ZnCd5Te6 [P31m] by AM05 -> volume 34 Å³/atom
HfCo<sub>2</sub>B<sub>2</sub> [I4/mmm, No. 139] by LDA -> density of states within about 0.2 eV of the Fermi level 0.375 states/eV per atom
Cd<sub>3</sub>ZnO<sub>4</sub> [P-43m, No. 215], +1% (110) biaxial strain by r2SCAN -> volume 15 Å³/atom
SrCa<sub>2</sub>O<sub>3</sub> [Immm, No. 71] by SevenNet-0 (machine-learned potential) -> shear modulus (Hill average) 30.53 GPa, Young's modulus (Hill average) 81.22 GPa, Poisson's ratio (Hill average) 0.330, longitudinal speed of sound in a polycrystal 5.722 km/s, transverse speed of sound in a polycrystal 2.881 km/s, elastic Debye temperature 379.8 K